At the DFT-PBEsol level, CsRbCuAuCl₆ [I-4m2] (remark: doubtful: the gap is so narrow that the bands may be inverted) shows an electron effective mass of 0.19 m_e.
According to PET-OMat-S (machine-learned potential), Mg₃PdGa₂Al₃ [P-62m] has a formation energy of -0.30 eV/atom.